Computed values

When C on N's site next to C on N's site in wurtzite AlN (P63mc) (charge +1, spin 1/2, about Cs symmetry, nucleus: Al with 3 N at 1.86 to 1.91 Å and 1 C at 2.16 Å, 2.16 Å from the atom with the most spin, mean of 2 alike) is calculated with DD-PBE0 on HSE06 geometries (remark: this charge is never the stable one; the isotropic part lacks core polarization), the ²⁷Al isotropic hyperfine coupling constant is 71.9 MHz and the axial part b of the aluminum-27 hyperfine interaction (A∥ = A_iso + 2b) is 9.23 MHz.
When a Ga atom (neighbours O at 1.79, 1.84, 1.84 and 1.89 Å; nearest metal Ga at 3.00 Å; 3.64 Å from the defect) at an O vacancy (charge +2; the missing O was bonded to 1 Ga and 3 Zn; nearest metals Zn at 1.7 Å, Ga at 2.3 Å, Ga at 2.6 Å, Zn at 2.8 Å and Zn at 2.8 Å) in a-InGaZnO (In:Ga:Zn = 1:3:6) is calculated with r2SCAN (remark: such values missed their lab check; a learned potential made the glass; includes a lasting rearrangement of the glass), the NQCC C_Q for Ga-71 is 15.9 MHz and the electric-field-gradient (EFG) asymmetry η is 0.21.
When one O2 molecule on free-standing graphene with a divacancy whose 4 rim atoms are replaced by N is calculated with r2SCAN+rVV10 (remark: the gas bonds to the opening on its way, and may stay there; the molecule splits and forms again on the way; the molecule can also react with the sheet), the change in zero-point energy on going from the free gas to the transition state for passing through is 0.016 eV.
We ran r2SCAN+rVV10 on the reaction Zn(dmae)* + F* → Zn vacancy + ZnF(dmae)(g) (dmae = 2-dimethylaminoethoxide) at a top Zn atom (originally bonded to 5 F) on ZnF2 surface with (110) orientation (1.65 nm² surface cell) (remark: not checked against measurements) and found that its energy change on desorption of the etch product is 4.89 eV.
We ran ωB97M-V//ωB97X-D3(BJ) on the addition MoO2Cl2(g) + H2S(g) → MoO(OH)(SH)Cl2(g) (remark: not checked against measurements) and found that its ΔH of reaction at 298 K is 23.8 kJ mol⁻¹, its reaction Gibbs free energy (T = 100 °C, p = 1 bar) is 79.6 kJ mol⁻¹, its reaction Gibbs free energy (T = 200 °C, p = 1 bar) is 94.5 kJ mol⁻¹, its reaction Gibbs free energy (T = 300 °C, p = 1 bar) is 109.1 kJ mol⁻¹ and its reaction Gibbs free energy (T = 400 °C, p = 1 bar) is 123.4 kJ mol⁻¹.
When the reaction Ga-O + HCl → Ga-Cl + H-O of one molecule with one Ga-O bond in amorphous Ga2O3 (at one 1.85 Å bond picked as typical, with the attacked Ga bonded to 4 O, and the leaving O to 3 Ga at angles of 113° and 130° to the bond) is calculated with r2SCAN+rVV10 (remark: a learned potential made the glass), the computed E_g (Γ point, unreacted cell without the molecule) is 2.40 eV.
When the complex formed by magnesium at the indium position and gallium at the indium position (Mg_In–Ga_In) in bixbyite indium oxide (charge 0, spin 1/2, on the In site with 6 O at a mean 2.18 Å and the In site with 6 O at a mean 2.19 Å, about C1 symmetry, nucleus: O with 1 Mg at 2.09 Å and 3 In at 2.18 to 2.29 Å, 2.58 Å from the atom with the most spin) is calculated with HSE06 (remark: a lower, rearranged state exists), the smallest-magnitude principal value of the ¹⁷O hyperfine tensor is -2.33 MHz, the ¹⁷O HFC principal value A_ii (second largest in magnitude) is -2.72 MHz, the ¹⁷O principal hyperfine coupling constant (largest in magnitude) is -74.3 MHz and the core-polarisation term of the isotropic ¹⁷O HFCC is 20.8 MHz.
When Zn_N in the outermost plane of the TiN(100) surface (structural relaxation displaces zinc from the site) is calculated with rev-vdW-DF2 (remark: run without spin, though it may be magnetic), the perpendicular height of zinc measured from the outermost atoms of the clean surface is 1.50 Å, the off-site relaxation distance of zinc is 1.50 Å, the shortest Zn–Ti distance is 2.77 Å, the shortest Zn–N distance is 3.35 Å, the q_Bader(Zn) is -0.51 e and the max. host atom displacement is 0.14 Å.